Computed values

CaIrPtSi2 (space group Cmme), Ag on the Ir site, 1 in 6 | r²SCAN | mean density of states in a window of roughly ±0.4 eV centred on EF 0.343 states/eV per atom